amorphous gallium zinc oxide with an atomic Ga:Zn ratio of 2:1, Ga atom (bonded to 5 O; 3.57 Å from the defect) at an O vacancy (charge +2; the missing O was bonded to 2 Ga and 1 Zn; nearest metals Zn at 1.9 Å, Ga at 1.9 Å, Ga at 3.0 Å, Zn at 3.3 Å and Ga at 3.5 Å) | LAK on r2SCAN geometries (remark: such values missed their lab check; a learned potential made the glass) | quadrupole coupling C_Q of ⁷¹Ga 15.9 MHz
amorphous Ga2O3 (a-Ga2O3), Ga atom (bonded to 5 O; 3.73 Å from the defect) at an O vacancy (charge +2; the missing O was bonded to 3 Ga; nearest metals Ga at 2.4 Å, Ga at 2.5 Å, Ga at 2.7 Å, Ga at 3.1 Å and Ga at 3.7 Å) | HSE06 on r2SCAN geometries (remark: such values missed their lab check; a learned potential made the glass; includes a lasting rearrangement of the glass) | quadrupole coupling C_Q of ⁷¹Ga -14.9 MHz
amorphous indium gallium oxide with an atomic In:Ga ratio of 1:2, Ga atom (bonded to 4 O; 3.54 Å from the defect) at an O vacancy with one H 4.3 Å away (charge +1; as H on metal; the missing O was bonded to 1 In and 2 Ga; the metals nearest to the vacant site are Ga at 1.9 Å, In at 2.0 Å, Ga at 2.3 Å, In at 2.9 Å and Ga at 3.5 Å) | HSE06 on r2SCAN geometries (remark: such values missed their lab check; a learned potential made the glass) | quadrupole coupling C_Q of ⁷¹Ga 13.0 MHz
amorphous Ga-Zn oxide (Ga:Zn = 5:1), Ga atom (bonded to 4 O; 3.80 Å from the defect) at an O vacancy with one H 2.4 Å away (charge -1; as H on metal; the missing O was bonded to 2 Ga and 1 Zn; the metals nearest to the vacant site are Ga at 1.5 Å, Zn at 1.7 Å, Ga at 2.1 Å, Ga at 2.6 Å and Ga at 2.9 Å) | HSE06 on r2SCAN geometries (remark: such values missed their lab check; a learned potential made the glass; metals trap two of the electrons) | quadrupole coupling C_Q of ⁷¹Ga 8.3 MHz
amorphous indium gallium oxide with an atomic In:Ga ratio of 1:5, Ga atom (bonded to 5 O; to 4 O without the defect; 2.63 Å from the defect) at interstitial H (charge +1; as a hydroxyl; nearest metals Ga at 2.5 Å, Ga at 2.6 Å, In at 2.8 Å, Ga at 2.8 Å and Ga at 2.8 Å) | HSE06 on r2SCAN geometries (remark: such values missed their lab check; a learned potential made the glass; includes a lasting rearrangement of the glass) | quadrupole coupling C_Q of ⁷¹Ga 26.7 MHz
amorphous gallium zinc oxide with an atomic Ga:Zn ratio of 1:1, Ga atom (bonded to 4 O; 3.94 Å from the defect) at an O vacancy (charge 0; the missing O was bonded to 2 Ga and 1 Zn; nearest metals Ga at 1.2 Å, Ga at 1.6 Å, Zn at 2.1 Å, Zn at 2.8 Å and Ga at 3.2 Å) | DFT (r2SCAN) (remark: such values missed their lab check; a learned potential made the glass) | quadrupole coupling C_Q of ⁷¹Ga -9.7 MHz | field-gradient asymmetry η 0.84
amorphous indium gallium zinc oxide with an atomic ratio of In:Ga:Zn = 2:3:1, Ga atom (with a share of the trapped electrons; neighbours O at 1.84, 1.96 and 2.15 Å; nearest metal In at 2.84 Å; 1.49 Å from the defect) at an O vacancy (charge 0; the missing O was bonded to 1 In and 2 Ga; nearest metals Ga at 1.5 Å, In at 1.9 Å, Ga at 2.4 Å, Ga at 3.3 Å and Ga at 3.7 Å) | LAK on r2SCAN geometries (remark: such values missed their lab check; a learned potential made the glass) | quadrupole coupling C_Q of ⁷¹Ga -36.6 MHz | field-gradient asymmetry η 0.83
amorphous indium gallium zinc oxide with an atomic ratio of In:Ga:Zn = 1:4:1, Ga atom (bonded to 4 O; 3.21 Å from the defect) at interstitial H (charge -1; as a hydroxyl; nearest metals Zn at 2.4 Å, Ga at 2.5 Å, In at 2.6 Å, Zn at 2.7 Å and Zn at 2.7 Å) | LAK on r2SCAN geometries (remark: such values missed their lab check; a learned potential made the glass; it may ionize in a larger cell; metals trap two of the electrons, and in HSE06 such forms are almost never as stable as charge +1; the sign means little, as η is near 1) | quadrupole coupling C_Q of ⁷¹Ga 13.2 MHz
amorphous In-Ga-Zn oxide (In:Ga:Zn = 1:2:1), Ga atom (bonded to 4 O; 2.86 Å from the defect) at interstitial H (charge +1; as a hydroxyl; nearest metals Ga at 2.3 Å, Ga at 2.4 Å, In at 2.8 Å, Ga at 2.9 Å and In at 3.0 Å) | LAK on r2SCAN geometries (remark: such values missed their lab check; a learned potential made the glass; includes a lasting rearrangement of the glass) | quadrupole coupling C_Q of ⁷¹Ga -14.7 MHz